Computed values

With r2SCAN+rVV10, we obtain for SiMe3Cl adsorbed on bare α-quartz SiO2(0001), closed by siloxane bridges (coverage 0.70 per nm², intact) (remark: not checked against measurements) an energy of adsorption, negative when adsorption is favorable of -0.34 eV.

Calculations on the gas-phase dissociative electron attachment e⁻ + GaEtCl → GaCl + C2H5⁻ with B2GP-PLYP-D3(BJ)//ωB97X-D3(BJ) (remark: not checked against measurements) yield a minimum energy thermochemically required for the reaction at 0 K of 1.02 eV.